{"compound": "amorphous InGaZnO4 of low density (4.75 g/cm³)", "system": "11 non-hydroxyl O atoms (those within 4 Å of the defect) at interstitial H (charge +1; as a hydroxyl; nearest metals Ga at 2.5 Å, Ga at 2.7 Å, In at 2.8 Å, Ga at 3.3 Å and Ga at 3.9 Å)", "method": "r²SCAN", "remark": "not checked against measurements; a learned potential made the glass; includes a lasting rearrangement of the glass; without the cell's charged background, about 0.2 eV higher per unit of positive charge", "mean initial-state O 1s binding-energy shift (relative to the same atoms without the defect) [eV]": -0.10}